First-principles data

1. amorphous TiO2 film surface with an areal OH density of 4.1/nm², reaction O-H* + Ru(tmm)(CO)3 → O-Ru(CO)3(tmm·H)* (Ru(tmm)(CO)3 = tricarbonyl(trimethylenemethane)ruthenium) at a full inhibitor layer of butylphosphonic acid (bound by BuPO3H2 + OH* → PC4H10O3* + H2O; 3.4 per nm²), lateral cell area: 1.46 nm²: optB88-vdW//r²SCAN+rVV10 (remark: not checked against measurements; from a constrained structure, not a true saddle; one patch of a glass that a learned potential made) transition-state level, with the zero of energy at the separated reactants 5.16 eV, energy barrier with respect to the adsorbed state 6.11 eV, ΔETS, inhibited minus uninhibited surface, each at its best site 5.06 eV
2. step Si2H6* + Br* → SiH3SiH2* + HBr* on NbSi2(10-12) with Si termination: harmonic transition-state theory on r²SCAN+rVV10//rev-vdW-DF2 (remark: the same calculation in rev-vdW-DF2 missed its lab check on barriers) common logarithm of the rate constant of the forward reaction in s⁻¹ per site, at 200 °C and unit coverages -3.5, common logarithm of the rate constant of the forward reaction in s⁻¹ per site, at 300 °C and unit coverages -0.5, common logarithm of the rate constant of the forward reaction in s⁻¹ per site, at 400 °C and unit coverages 1.7, log10 of the reverse rate coefficient in s⁻¹ per surface site at 300 °C, for unit coverages of the reacting species 5.6
3. α-cristobalite SiO2(101) surface with 4.9 single silanol groups per nm², surface O atom (bonded to Si, and to Hf of the adsorbate; 0.4 Å below the adsorbate-free surface's top heavy atom) beside the adsorbed product of the step Hf-O-H* + ZnEt2 → Hf-O-ZnEt* + C2H6 (earlier: HfCl4 binds at O-H and loses Cl as HCl, then H2O replaces the grafted group's Cl with OH, releasing HCl (three times)), surface concentration Γ = 0.61 nm⁻²: PBEsol ΔSCF on r²SCAN+rVV10 geometries (remark: its lab check passed, but had no case like this; the product may have lower forms) binding energy Eb of the oxygen 1s level with respect to the vacuum level of the surface without adsorbates (calibrated to one measured line) 537.23 eV, XPS chemical shift of O 1s from the substrate component -0.71 eV
4. TiSi2 (Fddd), ruthenium substituting for titanium, a < b < c: RPBE (remark: not checked against measurements) formation energy relative to the most stable Ru site in the extreme Ti-rich limit, where a native defect has zero formation energy 0.00 eV, formation energy relative to the most stable Ru site in the extreme Si-rich limit, where a native defect has zero formation energy 0.00 eV, formation energy relative to the most stable Ru site, at the midpoint of the chemical potential range 0.00 eV